Computed values

Crystal	System	Method	Remark	Shortest bond from adsorbate F to surface Si [Å]
atomic F adsorbed on amorphous SiO2 with 2.1 OSiMe3 and 2.1 OH per nm²	coverage 0.69 per nm²	r2SCAN+rVV10	one small patch, and a learned potential made the glass; the surface is metastable, as it has a lower form; at best metastable, as a reacted form is lower in r2SCAN+rVV10; a bond of the surface opens	1.58